DFT results

hydroxylated wurtzite ZnO(0001), with 5.6 bridging OH per nm², HfCl4 adsorbed on a full inhibitor layer of aniline (bound by aniline + OH* → C6H6N* + H2O; 4.9 per nm²), less one molecule per cell,, 1.44 nm² cell
functional: transition-state theory on optB88-vdW//r2SCAN+rVV10
remark: not checked against measurements; the polar slab has an unscreened field; with estimated vibrations
Arrhenius desorption activation energy of the intact molecule at 250 °C: 0.60 eV
log10 of the molecular desorption rate constant in s⁻¹ at 150 °C: 9.3
log10 of the molecular desorption rate constant in s⁻¹ at 250 °C: 10.7
log10 of the molecular desorption rate constant in s⁻¹ at 350 °C: 11.6

bare a-HfO₂, reaction RuCp2 → Ru(C5H5)* + C5H5* (RuCp2 = bis(cyclopentadienyl)ruthenium), supercell area 1.19 nm², p_gas = 10 Pa
functional: transition-state theory on rev-vdW-DF2//r2SCAN+rVV10
remark: this method missed its lab check on sticking probabilities; an approximate top, which may be no true saddle; one patch of a glass that a learned potential made
Arrhenius activation energy of the surface reaction starting from the adsorbed state at 250 °C: 1.84 eV
lg(k/s⁻¹) for the reaction starting from the adsorbed state, 250 °C: -4.8
common logarithm of the rate coefficient for the reverse process (per second) at 250 °C: 0.7
log10 of the forward rate per site in s⁻¹ at 250 °C, ignoring the reverse reaction: -9.1

SiO₂(101) (α-cristobalite, NH₂ coverage 4.9 nm⁻²), reaction N-H* + RuCp2 → N-Ru(C5H5)* + CpH (RuCp2 = bis(cyclopentadienyl)ruthenium), slab cell with a surface area of 1.63 nm²
functional: r2SCAN+rVV10
remark: the slab has a lower form; the surface is metastable, as it has a lower form
QTAIM charge of the reacting N atom at the transition state: -1.60 e
QTAIM charge of the reacting H atom at the transition state: 0.31 e
QTAIM charge of the reacting Ru atom at the transition state: 0.81 e

bare TiN(100), (ethylcyclopentadienyl)(pyrrolyl)ruthenium adsorbed on a full inhibitor layer of acetic acid (bound by AcOH → C2H3O2* + ½ H2; 5.6 per nm²), 1.78 nm² cell, gas at 10 Pa
functional: transition-state theory on r2SCAN+rVV10
remark: not checked against measurements; its electronic state is in doubt; with estimated vibrations
log₁₀ of the equilibrium fractional surface coverage of the undissociated molecule at 250 °C, reactions excluded: -9.1